Calculated properties

| Compound | Space group | System | Theory | Bulk modulus [GPa] | lab value |
|---|---|---|---|---|---|
| erbium bismuth chloride ErBiCl₆ | C2 | - | r²SCAN+rVV10 | 13 | - |
| germanium disulfide | P4₂/nmc | - | r²SCAN+rVV10 | 35 | GeS2 (amorphous): bulk modulus = 13.5 GPa |
| As₃Cd₂Ge₂P | C2 | - | r²SCAN+rVV10 | 67 | - |
| gadolinium platinum silicide GdPt₃Si | P4mm | - | r²SCAN+rVV10 | 179 | - |
| LiHfPd intermetallic | P4/nmm | - | r²SCAN | 68 | - |
| SrMgPd intermetallic | Pnma | - | r²SCAN | 45 | - |
| strontium bismuth oxide Sr₄Bi₂O | I4mm | - | r²SCAN | 38 | - |
| GaAl2N3 | Cm | - | r²SCAN+rVV10 | 209 | - |
| BaFNaTe | P4/nmm | - | r²SCAN+rVV10 | 37 | - |
| Mn3GaN | Pm-3m | - | r²SCAN | 110 | - |
| Mo2Be | I4/mcm | - | r²SCAN | 241 | - |
| AsSc₄Te₃ | P6₃/mmc | - | r²SCAN+rVV10 | 76 | - |
| Al2CS | P-3m1 | - | r²SCAN+rVV10 | 61 | - |
| Ag₈Al intermetallic | I4/mmm | - | r²SCAN | 106 | - |
| Y₂AuSn intermetallic | Fm3̄m | - | r²SCAN+rVV10 | 81 | - |
| cubic nickel diarsenide | - | - | r²SCAN | 127 | - |
| LaAu₂ intermetallic | P6/mmm | spin-paired calculation | r²SCAN | 82 | - |
| potassium sodium aluminum phosphide K₂NaAlP₂ | Ibam | - | r²SCAN | 28 | - |
| barium tungsten nitride Ba₃WN₄ | Pbca | - | r²SCAN | 49 | - |
| potassium sodium telluride KNaTe | Pnma | - | r²SCAN | 19 | - |
| calcium manganese tin oxide CaMn₂SnO₆ | R3 | - | r²SCAN+U | 148 | - |
| rubidium copper tin telluride Rb₂Cu₂SnTe₄ | C2/c | - | r²SCAN | 21 | - |
| silver aluminum tin selenide AgAlSnSe₄ | I4̄ | - | r²SCAN+rVV10 | 35 | - |
| scandium titanium oxide ScTi₂O₅ | C2/c | - | r²SCAN | 198 | - |